Relaxed structures from a DFT study of Be on Si's site at the Frank partial of interstitial type in Si (Fd-3m)

They can include metastable forms and reference structures, such as a clean host or a free molecule. Learned potentials proposed many of the starting structures, and made any amorphous part.

The defect in the dipole's cell (BeSi623, charge +2), relaxed in r2SCAN:
624
Lattice="20.0514 -20.3168 -0.0005 20.2121 20.3168 -0.0013 0 0 15.3992" pbc="T T T"
Si 25.356 -12.393 0.021
Si 18.647 -9.76 0.019
Si 14.118 -9.162 0.006
Si 20.896 -9.01 0.037
Si 14.14 -6.77 0.043
Si 25.565 6.792 0.036
Si 18.8 9.015 0.035
Si 25.58 9.184 0
Si 21.048 9.767 0.014
Si 14.329 12.392 0.022
Si 25.37 -10.049 0.053
Si 27.659 -9.528 0.09
Si 27.655 -7.147 0.099
Si 20.926 -6.659 0.071
Si 29.924 -6.577 0.105
Si 23.205 -5.971 0.087
Si 16.375 -5.897 0.065
Si 23.259 -3.595 0.12
Si 16.393 -3.517 0.113
Si 25.543 -2.883 0.144
Si 11.806 -2.814 0.118
Si 18.674 -2.738 0.119
Si 21.051 2.748 0.117
Si 27.872 2.818 0.083
Si 23.329 3.528 0.105
Si 16.46 3.599 0.132
Si 23.335 5.91 0.058
Si 16.499 5.974 0.094
Si 9.774 6.555 0.126
Si 18.779 6.663 0.072
Si 12.044 7.132 0.112
Si 12.035 9.516 0.094
Si 14.322 10.046 0.055
Si 29.925 -4.189 0.156
Si 25.502 -0.456 0.191
Si 18.733 -0.366 0.184
Si 21.015 0.376 0.179
Si 14.172 2.89 0.161
Si 9.759 4.155 0.174
Si 14.186 0.47 0.273
Si 11.922 -0.298 0.424
Si 27.726 0.322 0.425
Si 8.293 -1.341 1.47
Si 31.164 1.287 1.54
Si 6.005 -1.136 1.597
Si 33.591 -1.126 1.745
Si 5.95 1.128 1.664
Si 33.497 1.134 1.687
Si 3.838 1.958 1.744
Si 37.786 1.976 1.745
Si 22.068 18.348 1.736
Si 19.724 -19.148 1.761
Si 17.55 -15.997 1.846
Si 6.381 -4.765 1.841
Si 8.502 -3.636 1.84
Si 35.734 -1.939 1.785
Si 31.145 3.631 1.843
Si 33.278 4.772 1.847
Si 22.122 16.007 1.836
Si 19.917 19.157 1.759
Si 24.112 -16.057 1.876
Si 19.747 -15.203 1.862
Si 26.438 -13.25 1.945
Si 13.068 -13.211 1.875
Si 19.749 -12.87 1.901
Si 15.255 -12.235 1.893
Si 21.986 -12.141 1.921
Si 15.273 -9.874 1.928
Si 10.81 -9.568 1.893
Si 17.502 -9.017 1.947
Si 10.86 -7.188 1.889
Si 33.313 -4.737 1.899
Si 35.606 -4.252 1.876
Si 6.361 4.739 1.903
Si 28.84 7.224 1.885
Si 22.196 9.029 1.941
Si 28.887 9.603 1.891
Si 24.422 9.891 1.921
Si 17.702 12.148 1.919
Si 24.429 12.248 1.886
Si 19.937 12.879 1.896
Si 13.244 13.25 1.947
Si 26.611 13.225 1.866
Si 19.927 15.211 1.856
Si 28.737 -10.445 2.021
Si 22.012 -9.805 1.958
Si 24.289 -9.178 1.979
Si 30.99 -7.502 2.027
Si 24.321 -6.813 2.005
Si 17.526 -6.654 1.985
Si 26.604 -6.195 2.021
Si 12.983 -6.029 1.97
Si 19.791 -5.879 2
Si 26.698 -3.789 2.035
Si 12.975 -3.594 2.034
Si 19.831 -3.514 2.038
Si 22.124 -2.786 2.049
Si 15.238 -2.736 2.045
Si 24.498 2.747 2.035
Si 19.896 3.525 2.037
Si 26.753 3.616 2.017
Si 19.922 5.889 1.999
Si 26.725 6.054 1.966
Si 13.11 6.201 2.041
Si 22.183 6.666 1.979
Si 15.392 6.82 2.015
Si 8.695 7.49 2.036
Si 15.41 9.184 1.982
Si 17.686 9.812 1.957
Si 10.956 10.434 2.022
Si 28.98 -3.07 2.065
Be 28.76 -0.761 2.135
Si 22.175 -0.41 2.113
Si 24.462 0.346 2.135
Si 17.589 0.419 2.114
Si 17.606 2.795 2.059
Si 10.794 3.151 2.134
Si 13.076 3.794 2.077
Si 15.318 -0.341 2.171
Si 10.881 0.713 2.423
Si 8.825 -0.073 3.334
Si 5.023 -1.924 3.544
Si 30.62 0.121 3.526
Si 2.864 -1.158 3.65
Si 7.152 1.594 3.582
Si 34.607 1.938 3.564
Si 20.744 -18.342 3.687
Si 32.36 -1.587 3.67
Si 36.807 -1.147 3.674
Si 2.832 1.157 3.669
Si 36.767 1.169 3.654
Si 18.898 18.349 3.684
Si 20.823 -15.999 3.782
Si 23.043 -15.261 3.803
Si 16.454 -15.23 3.774
Si 16.426 -12.905 3.813
Si 23.074 -12.946 3.843
Si 18.64 -12.096 3.829
Si 11.96 -10.217 3.821
Si 9.71 -6.537 3.804
Si 5.177 -4.214 3.756
Si 9.731 -4.145 3.788
Si 32.234 -3.9 3.834
Si 7.44 3.881 3.824
Si 29.987 4.216 3.801
Si 34.492 4.233 3.761
Si 29.994 6.596 3.808
Si 32.128 7.737 3.804
Si 25.581 9.186 3.849
Si 27.74 10.256 3.817
Si 21.049 12.108 3.824
Si 27.786 12.622 3.796
Si 16.611 12.95 3.841
Si 23.261 12.921 3.806
Si 23.22 15.243 3.767
Si 16.631 15.266 3.799
Si 18.849 16.006 3.776
Si 25.356 -12.392 3.87
Si 25.371 -10.047 3.902
Si 18.653 -9.753 3.868
Si 27.659 -9.523 3.941
Si 14.122 -9.158 3.856
Si 20.903 -9.003 3.885
Si 27.652 -7.14 3.948
Si 14.142 -6.767 3.892
Si 20.939 -6.649 3.919
Si 23.223 -5.962 3.933
Si 16.378 -5.895 3.913
Si 23.335 3.53 3.947
Si 23.337 5.911 3.905
Si 16.499 5.975 3.943
Si 18.779 6.664 3.92
Si 25.567 6.794 3.885
Si 18.8 9.015 3.884
Si 12.034 9.517 3.945
Si 21.048 9.767 3.863
Si 14.322 10.047 3.905
Si 14.329 12.393 3.871
Si 29.916 -6.559 3.964
Si 29.915 -4.162 3.967
Si 23.288 -3.582 3.962
Si 16.396 -3.515 3.961
Si 25.601 -2.905 3.965
Si 11.806 -2.814 3.968
Si 18.677 -2.737 3.966
Si 25.757 -0.493 4.001
Si 18.738 -0.366 4.029
Si 21.023 0.376 4.019
Si 21.056 2.749 3.963
Si 14.172 2.891 4.011
Si 27.951 2.895 3.968
Si 16.46 3.599 3.98
Si 9.758 4.156 4.025
Si 9.774 6.555 3.977
Si 12.042 7.133 3.962
Si 14.185 0.471 4.123
Si 28.161 0.404 4.236
Si 11.92 -0.297 4.274
Si 8.291 -1.341 5.321
Si 6.003 -1.136 5.447
Si 31.416 1.412 5.399
Si 33.681 -1.12 5.529
Si 5.948 1.128 5.513
Si 33.689 1.146 5.493
Si 19.724 -19.146 5.607
Si 35.8 -1.953 5.592
Si 3.836 1.958 5.592
Si 37.786 1.979 5.588
Si 22.067 18.35 5.584
Si 19.915 19.158 5.603
Si 24.112 -16.057 5.725
Si 17.55 -15.995 5.693
Si 19.747 -15.202 5.71
Si 13.087 -13.187 5.729
Si 15.269 -12.221 5.744
Si 10.811 -9.566 5.745
Si 10.86 -7.187 5.74
Si 6.381 -4.764 5.69
Si 35.618 -4.258 5.724
Si 8.502 -3.636 5.689
Si 31.196 3.705 5.715
Si 33.317 4.805 5.704
Si 28.84 7.231 5.743
Si 28.888 9.608 5.744
Si 24.429 12.248 5.735
Si 19.937 12.879 5.745
Si 26.611 13.226 5.716
Si 19.928 15.211 5.704
Si 22.123 16.008 5.685
Si 26.439 -13.249 5.795
Si 19.75 -12.87 5.75
Si 21.986 -12.141 5.77
Si 15.28 -9.864 5.778
Si 22.012 -9.805 5.808
Si 24.289 -9.179 5.829
Si 17.509 -9.01 5.796
Si 17.532 -6.648 5.833
Si 12.984 -6.029 5.82
Si 19.797 -5.873 5.847
Si 33.322 -4.742 5.759
Si 6.36 4.74 5.753
Si 19.922 5.889 5.847
Si 26.725 6.066 5.816
Si 22.184 6.666 5.826
Si 22.197 9.029 5.79
Si 15.41 9.184 5.831
Si 17.686 9.812 5.806
Si 24.422 9.891 5.771
Si 17.702 12.149 5.768
Si 13.249 13.247 5.797
Si 28.737 -10.442 5.871
Si 30.993 -7.495 5.875
Si 24.316 -6.814 5.86
Si 26.599 -6.202 5.88
Si 26.648 -3.793 5.911
Si 12.975 -3.593 5.883
Si 19.841 -3.509 5.882
Si 22.14 -2.783 5.888
Si 15.238 -2.736 5.893
Si 22.23 -0.408 5.911
Si 24.551 0.35 5.926
Si 17.608 2.795 5.906
Si 24.507 2.751 5.869
Si 19.897 3.525 5.882
Si 26.749 3.633 5.878
Si 13.074 3.794 5.926
Si 13.109 6.201 5.891
Si 15.391 6.82 5.864
Si 8.695 7.492 5.886
Si 10.956 10.439 5.872
Si 28.925 -3.147 5.955
Si 15.319 -0.342 6.018
Si 17.59 0.419 5.958
Si 10.793 3.15 5.984
Si 28.863 -0.701 6.309
Si 10.877 0.713 6.274
Si 8.819 -0.072 7.185
Si 30.886 0.095 7.239
Si 5.021 -1.923 7.394
Si 7.145 1.593 7.434
Si 34.652 1.944 7.439
Si 20.742 -18.342 7.537
Si 32.542 -1.581 7.481
Si 2.862 -1.158 7.5
Si 36.81 -1.147 7.518
Si 2.83 1.158 7.519
Si 36.801 1.169 7.516
Si 18.901 18.35 7.532
Si 20.822 -15.999 7.631
Si 16.466 -15.225 7.628
Si 5.177 -4.214 7.605
Si 9.73 -4.145 7.638
Si 34.509 4.238 7.62
Si 27.785 12.624 7.647
Si 23.219 15.244 7.616
Si 18.855 16.006 7.626
Si 23.042 -15.261 7.653
Si 16.431 -12.902 7.666
Si 23.074 -12.945 7.693
Si 25.357 -12.391 7.72
Si 18.644 -12.095 7.68
Si 11.959 -10.221 7.672
Si 18.652 -9.754 7.718
Si 14.121 -9.159 7.706
Si 20.901 -9.005 7.735
Si 14.143 -6.767 7.742
Si 9.71 -6.536 7.654
Si 32.25 -3.874 7.679
Si 7.439 3.881 7.674
Si 29.962 4.191 7.656
Si 29.986 6.58 7.662
Si 25.564 6.796 7.737
Si 32.123 7.731 7.655
Si 18.8 9.015 7.733
Si 25.58 9.188 7.7
Si 21.048 9.768 7.711
Si 27.739 10.259 7.669
Si 21.049 12.109 7.673
Si 14.332 12.39 7.721
Si 16.613 12.949 7.691
Si 23.261 12.922 7.655
Si 16.638 15.265 7.651
Si 25.372 -10.045 7.753
Si 27.66 -9.521 7.793
Si 27.656 -7.137 7.805
Si 20.93 -6.654 7.771
Si 29.923 -6.556 7.816
Si 23.21 -5.967 7.787
Si 16.379 -5.895 7.762
Si 23.261 -3.59 7.82
Si 16.398 -3.515 7.808
Si 25.549 -2.885 7.841
Si 11.806 -2.814 7.817
Si 18.681 -2.736 7.81
Si 21.05 0.375 7.839
Si 21.057 2.748 7.806
Si 27.903 2.843 7.817
Si 23.335 3.523 7.791
Si 16.46 3.599 7.827
Si 23.337 5.908 7.751
Si 16.499 5.974 7.791
Si 9.773 6.555 7.826
Si 18.778 6.664 7.768
Si 12.042 7.133 7.812
Si 12.035 9.518 7.793
Si 14.323 10.045 7.755
Si 29.936 -4.154 7.86
Si 25.553 -0.46 7.944
Si 18.755 -0.365 7.859
Si 14.172 2.89 7.859
Si 9.757 4.155 7.875
Si 14.183 0.47 7.969
Si 11.92 -0.298 8.121
Si 27.798 0.321 8.13
Si 8.286 -1.341 9.172
Si 31.393 1.369 9.214
Si 5.996 -1.136 9.3
Si 33.674 1.154 9.343
Si 33.737 -1.11 9.405
Si 5.94 1.128 9.367
Si 3.826 1.956 9.448
Si 22.066 18.349 9.435
Si 19.735 -19.147 9.465
Si 17.555 -15.994 9.548
Si 6.379 -4.763 9.541
Si 8.501 -3.636 9.54
Si 35.84 -1.952 9.459
Si 37.802 1.979 9.453
Si 22.125 16.008 9.536
Si 19.914 19.157 9.456
Si 24.11 -16.059 9.576
Si 19.751 -15.202 9.563
Si 13.083 -13.197 9.577
Si 26.438 -13.25 9.645
Si 19.751 -12.87 9.602
Si 15.266 -12.226 9.594
Si 21.986 -12.142 9.621
Si 15.277 -9.869 9.628
Si 10.81 -9.568 9.595
Si 17.505 -9.014 9.646
Si 10.861 -7.188 9.589
Si 33.326 -4.738 9.604
Si 35.623 -4.255 9.574
Si 31.189 3.668 9.553
Si 6.358 4.739 9.602
Si 33.306 4.793 9.552
Si 28.834 7.225 9.593
Si 22.195 9.028 9.638
Si 28.886 9.604 9.594
Si 24.42 9.894 9.62
Si 17.704 12.147 9.618
Si 24.427 12.251 9.585
Si 19.939 12.879 9.595
Si 26.609 13.227 9.567
Si 13.252 13.25 9.646
Si 19.93 15.211 9.556
Si 28.738 -10.442 9.721
Si 22.01 -9.806 9.658
Si 24.286 -9.181 9.679
Si 30.997 -7.494 9.728
Si 24.309 -6.818 9.71
Si 17.525 -6.653 9.684
Si 26.591 -6.202 9.731
Si 12.984 -6.029 9.669
Si 19.787 -5.879 9.698
Si 12.976 -3.594 9.731
Si 19.824 -3.516 9.735
Si 22.112 -2.787 9.746
Si 15.24 -2.737 9.74
Si 24.474 2.751 9.731
Si 19.894 3.523 9.728
Si 26.729 3.618 9.728
Si 19.921 5.888 9.694
Si 26.718 6.056 9.666
Si 13.11 6.199 9.739
Si 22.182 6.665 9.672
Si 15.393 6.818 9.714
Si 8.695 7.492 9.736
Si 15.411 9.181 9.681
Si 17.687 9.811 9.656
Si 10.957 10.439 9.721
Si 26.627 -3.794 9.762
Si 28.904 -3.148 9.82
Si 22.139 -0.41 9.796
Si 17.595 0.418 9.795
Si 24.401 0.354 9.833
Si 17.606 2.794 9.752
Si 10.794 3.149 9.833
Si 13.076 3.792 9.775
Si 15.323 -0.342 9.86
Si 28.813 -0.709 10.119
Si 10.881 0.712 10.123
Si 8.824 -0.072 11.032
Si 30.847 0.083 11.062
Si 5.013 -1.922 11.248
Si 32.52 -1.583 11.312
Si 7.15 1.593 11.28
Si 34.638 1.941 11.293
Si 20.729 -18.344 11.405
Si 2.851 -1.158 11.357
Si 36.827 -1.145 11.386
Si 2.821 1.157 11.379
Si 36.79 1.171 11.37
Si 18.913 18.35 11.394
Si 20.82 -16.001 11.485
Si 23.041 -15.262 11.504
Si 16.46 -15.229 11.478
Si 16.428 -12.905 11.516
Si 23.073 -12.947 11.544
Si 18.641 -12.098 11.53
Si 11.957 -10.226 11.521
Si 9.71 -6.537 11.504
Si 5.175 -4.213 11.457
Si 9.731 -4.145 11.488
Si 32.247 -3.878 11.522
Si 7.439 3.881 11.523
Si 29.956 4.174 11.494
Si 34.502 4.235 11.471
Si 29.985 6.566 11.506
Si 32.12 7.724 11.503
Si 25.577 9.189 11.547
Si 27.738 10.258 11.518
Si 21.049 12.108 11.525
Si 27.785 12.623 11.496
Si 16.615 12.948 11.541
Si 23.26 12.922 11.507
Si 23.218 15.245 11.469
Si 16.639 15.264 11.501
Si 18.856 16.006 11.477
Si 25.356 -12.392 11.57
Si 25.371 -10.047 11.603
Si 18.649 -9.757 11.568
Si 27.659 -9.522 11.642
Si 14.119 -9.162 11.556
Si 20.897 -9.009 11.586
Si 14.14 -6.77 11.592
Si 20.925 -6.658 11.621
Si 23.203 -5.971 11.637
Si 16.374 -5.898 11.613
Si 23.313 3.534 11.646
Si 23.328 5.914 11.603
Si 16.501 5.973 11.642
Si 18.78 6.662 11.619
Si 25.558 6.798 11.583
Si 18.8 9.014 11.584
Si 12.037 9.514 11.641
Si 21.048 9.766 11.562
Si 14.324 10.044 11.604
Si 14.334 12.389 11.569
Si 27.653 -7.138 11.654
Si 29.92 -6.558 11.667
Si 29.93 -4.155 11.714
Si 23.247 -3.595 11.671
Si 16.391 -3.518 11.66
Si 25.531 -2.888 11.693
Si 11.808 -2.814 11.667
Si 18.669 -2.739 11.665
Si 18.715 -0.367 11.721
Si 20.985 0.377 11.71
Si 21.039 2.749 11.66
Si 27.889 2.83 11.661
Si 14.174 2.889 11.709
Si 16.463 3.597 11.678
Si 9.758 4.154 11.724
Si 9.774 6.554 11.675
Si 12.044 7.13 11.66
Si 25.514 -0.464 11.787
Si 14.192 0.469 11.818
Si 11.926 -0.298 11.97
Si 27.767 0.303 11.959
Si 8.291 -1.341 13.019
Si 6.003 -1.136 13.146
Si 31.354 1.354 13.054
Si 5.95 1.128 13.214
Si 33.638 1.149 13.189
Si 19.702 -19.147 13.331
Si 35.815 -1.95 13.308
Si 33.706 -1.116 13.252
Si 3.838 1.957 13.295
Si 37.757 1.973 13.326
Si 22.056 18.351 13.296
Si 19.901 19.157 13.327
Si 24.112 -16.058 13.426
Si 17.546 -15.999 13.401
Si 19.744 -15.206 13.414
Si 13.079 -13.203 13.426
Si 15.261 -12.23 13.443
Si 10.808 -9.571 13.443
Si 10.86 -7.19 13.439
Si 6.381 -4.764 13.39
Si 33.326 -4.742 13.447
Si 35.62 -4.256 13.422
Si 8.502 -3.636 13.389
Si 31.178 3.658 13.396
Si 33.297 4.785 13.401
Si 28.834 7.219 13.437
Si 28.886 9.599 13.441
Si 24.428 12.248 13.436
Si 19.937 12.879 13.447
Si 26.61 13.226 13.416
Si 19.927 15.212 13.409
Si 22.121 16.009 13.388
Si 26.438 -13.25 13.494
Si 19.746 -12.874 13.452
Si 21.982 -12.145 13.471
Si 15.275 -9.872 13.478
Si 22.006 -9.81 13.508
Si 24.283 -9.185 13.529
Si 17.502 -9.017 13.496
Si 17.523 -6.655 13.534
Si 12.983 -6.031 13.52
Si 19.785 -5.882 13.549
Si 6.36 4.739 13.452
Si 19.921 5.889 13.549
Si 26.713 6.057 13.508
Si 22.182 6.666 13.529
Si 22.196 9.028 13.491
Si 15.411 9.183 13.532
Si 17.687 9.812 13.507
Si 24.421 9.891 13.472
Si 17.702 12.149 13.471
Si 13.252 13.246 13.492
Si 28.738 -10.445 13.569
Si 30.998 -7.506 13.572
Si 24.306 -6.822 13.559
Si 26.586 -6.207 13.58
Si 26.62 -3.8 13.608
Si 12.975 -3.595 13.583
Si 19.821 -3.518 13.587
Si 22.108 -2.789 13.6
Si 15.237 -2.737 13.594
Si 22.116 -0.412 13.639
Si 17.605 2.795 13.608
Si 24.464 2.751 13.574
Si 19.894 3.525 13.587
Si 26.716 3.625 13.566
Si 13.077 3.792 13.625
Si 13.111 6.2 13.589
Si 15.393 6.818 13.564
Si 8.696 7.49 13.585
Si 10.959 10.431 13.567
Si 28.894 -3.154 13.672
Si 15.318 -0.342 13.72
Si 17.587 0.419 13.663
Si 24.366 0.354 13.669
Si 10.795 3.15 13.682
Si 28.755 -0.713 13.965
Si 10.883 0.712 13.971
Si 8.826 -0.074 14.881
Si 30.792 0.055 14.894
Si 5.024 -1.924 15.094
Si 7.153 1.593 15.131
Si 20.745 -18.342 15.242
Si 32.482 -1.594 15.159
Si 2.866 -1.158 15.203
Si 2.833 1.157 15.221
Si 36.717 1.167 15.243
Si 34.539 1.918 15.181
Si 20.822 -15.999 15.333
Si 16.448 -15.237 15.329
Si 5.177 -4.214 15.306
Si 9.731 -4.146 15.337
Si 36.769 -1.15 15.257
Si 29.941 4.168 15.333
Si 34.487 4.222 15.323
Si 32.117 7.724 15.349
Si 27.786 12.622 15.345
Si 23.219 15.243 15.317
Si 18.848 16.008 15.33
Si 18.871 18.353 15.256
Si 23.043 -15.261 15.353
Si 16.421 -12.912 15.366
Si 23.073 -12.946 15.393
Si 18.635 -12.102 15.38
Si 11.957 -10.226 15.37
Si 9.71 -6.537 15.353
Si 32.236 -3.893 15.361
Si 7.441 3.881 15.373
Si 29.985 6.563 15.352
Si 27.739 10.256 15.366
Si 21.049 12.108 15.375
Si 23.261 12.921 15.356
Si 16.61 12.952 15.394
Si 16.63 15.268 15.355
